hydroxylated monoclinic HfO2(-111), with 2.3 terminal OH and 2.3 bridging OH per nm², band of the O-H stretch of OH bonded to Hf (one mode per cell) at the reacting site before the step O-H* + Hf(OMe)4 → O-Hf(OMe)3* + MeOH, 1.3 nm² cell by DFT (PBEsol) (remark: not checked against measurements) -> out-of-plane IR intensity per cell 10 km/mol
Co/Si-terminated CoSi<sub>2</sub>(110) with F in a subsurface interstitial position, weakest-bound of 4 F_ads per cell (4.9 nm⁻²) taken to its lowest-energy F_sub site ≤ 2.15 Å deep, the rest remaining F_ads by rev-vdW-DF2 (remark: metastable, as a structure with a displaced host atom lies over 1 eV lower) -> h_F above the clean-surface top atomic plane -1.83 Å, closest fluorine–silicon contact distance 1.82 Å, closest fluorine–cobalt contact distance 1.94 Å, distance from F to its nearest F neighbor in the adlayer 4.06 Å, AIM atomic charge q_F -0.95 e
hydroxylated m-ZrO<sub>2</sub>(-111) slab with 4.5 bridge-bonded OH per nm² of surface, surface Zr atom (bonded to 6 O, and to C of the adsorbate; 1.6 Å below the adsorbate-free surface's top heavy atom) beside intact adsorbed CO, 0.75 nm⁻² coverage by HSE06 ΔSCF on r2SCAN+rVV10 geometries (remark: its lab check passed, but had no case like this; its calibration, in a metal, may not carry over; less sure for a transition metal in a compound) -> Zr 3d5/2 binding energy (referenced to the vacuum level of the adsorbate-free surface, calibrated to one measured line) 185.89 eV
w-aluminum nitride, Ca atom occupying an Al lattice site next to a Mg atom occupying an Al lattice site, charge -1, spin 1/2, about Cs symmetry, nucleus: Ca with 5 N at 2.18 to 2.89 Å, part of the defect, 2.19 Å from the atom with the most spin by DD-PBE0 on HSE06 geometries (remark: the isotropic part lacks core polarization) -> ⁴³Ca Fermi contact coupling -20.4 MHz, anisotropic ⁴³Ca hyperfine constant b (A∥ = a + 2b) -8.46 MHz
trimolybdenum silicide (space group Pm-3n, No. 223), Cr<sub>3</sub>Si-type, uniaxial tension along [100], other stress components relaxed by DFT (r2SCAN) (remark: past the first instability in r2SCAN) -> d(Mo–Mo) (most elongated Mo–Mo bond, tensile strain ε = 20%) 2.931 Å, d(Mo–Mo) (most elongated Mo–Mo bond, tensile strain ε = 22.5%) 2.992 Å, d(Mo–Mo) (most elongated Mo–Mo bond, tensile strain ε = 25%) 3.053 Å, d(Mo–Mo) (most elongated Mo–Mo bond, tensile strain ε = 27.5%) 3.114 Å, d(Mo–Mo) (most elongated Mo–Mo bond, tensile strain ε = 30%) 3.175 Å, d(Mo–Mo) (most elongated Mo–Mo bond, tensile strain ε = 32.5%) 3.236 Å
decomposition of adsorbed HCOOH to adsorbed HCO and adsorbed OH on Mo(110) with 10.7 preadsorbed O atoms per nm², 1.12 nm² of surface per periodic cell by RPBE//rev-vdW-DF2 (remark: the layer has a lower arrangement that the search missed; the barrier may be far too high, as the path may not begin at the reactant's lowest pose; counts from the reactant's rearranged layer; the top may be too high, as its layer is in a higher form than the reactant's) -> ΔE<sub>a</sub>,app (covered − clean), with gas-phase reference states 1.00 eV
W at the coincidence-site interface joining Rh(111) to TiN(001), 1 solute per 1.00 nm², 16:11 surface unit cell match, twist angle 4.3°, TiN strain 2.4% and -0.8% by DFT (PBEsol) (remark: the same calculation in r2SCAN missed its lab check; an idealized interface, with no sites tried inside the TiN) -> effect of solute on work of separation, per solute atom, Rice-Wang (positive = cohesion-enhancing, negative = embrittling), Rh-side fracture surface carrying the solute -0.13 eV
2H-tungsten disulfide (space group P6<sub>3</sub>/mmc, No. 194), N atom occupying a S lattice site next to a N atom occupying a S lattice site, 2H polytype, at the measured lattice, charge 0, Cs symmetry, local vibrational mode: the highest of 8, shared by the defect's N and N by DFT (r2SCAN) -> Δω<sub>harm</sub> (¹⁴N → ¹⁵N at both defect N sites) -19.5 cm^-1
a-InGaZnO<sub>4</sub> (cooling rate 3 K/ps), melt-quench model no. 6, without defects by LAK ΔSCF on r2SCAN geometries (remark: such values missed their lab check; a learned potential made the glass) -> offset of the average oxygen 1s minus indium 3d binding-energy difference from the crystalline In<sub>2</sub>O<sub>3</sub> value 0.14 eV, change in the average O 1s − Ga 2p binding energy difference relative to crystalline β-Ga<sub>2</sub>O<sub>3</sub> -0.27 eV, offset of the average oxygen 1s minus zinc 2p binding-energy difference from the crystalline ZnO value -0.33 eV
amorphous In-Ga-Zn oxide (In:Ga:Zn = 1:3:6), O atom (bonded to 3 Zn; 3.46 Å from the defect) at an O vacancy (charge +2; the missing O was bonded to 1 Ga and 3 Zn; nearest metals Ga at 2.0 Å, Zn at 2.1 Å, Zn at 2.7 Å, Zn at 2.8 Å and Ga at 3.4 Å) by HSE06 on r2SCAN geometries (remark: such values missed their lab check; a learned potential made the glass) -> ¹⁷O quadrupole coupling C_Q (eQV_zz/h) 4.47 MHz
YAG (Y3Al5O12) (space group Ia-3d), Pd on Y's site by DD-RSH-CAM -> r<sub>min</sub>(Pd–O), charge state q = -1 2.20 Å, displacement of Pd from the lattice site in charge state -1 0.45 Å, r<sub>min</sub>(Pd–O), charge state q = -2 2.19 Å, displacement of Pd from the lattice site in charge state -2 0.69 Å, r<sub>min</sub>(Pd–O), charge state q = -3 2.33 Å, displacement of Pd from the lattice site in charge state -3 0.58 Å
unsupported orthorhombic TiO<sub>2</sub>(100) film (α-PbO<sub>2</sub> type, Pbcn, 6 cation layers), indices for (a, b, c) = (4.5, 5.5, 4.9) Å, 1 H<sub>2</sub>O(ads) per 27 Å² on each side by r2SCAN+rVV10 (remark: not checked against measurements) -> average bond length d<sub>avg</sub> of surface O coordinated to 2 metal atoms 1.83 Å, mean net Bader charge of surface O coordinated to 2 metal atoms -1.05 e, average bond length d<sub>avg</sub> of surface O coordinated to 3 metal atoms 1.97 Å, mean net Bader charge of surface O coordinated to 3 metal atoms -1.17 e, average M–OH bond length for surface OH coordinated to 1 cation 1.85 Å, net Bader charge averaged over surface OH units each bonded to 1 metal ion -0.57 e